Simulation summary

Y₅Mg₃ in Im3̄m was studied in DFT-PBE, where its mean atomic volume equals 28.8 Å^3/atom.
Li2SrOs2O7 in I4/mmm was studied in r2SCAN linear response, Monte Carlo, where its antiferromagnetic ordering temperature T_N from linear-response exchange parameters equals 581 K.
Within DFT-r2SCAN, UTaN2 in Pnma is found to have a total magnetic moment per atom of 0.00 μ_B/atom.
Within r2SCAN+rVV10, NaBSe₂ in I4̄ is found to have a calculated E_gap of 1.83 eV.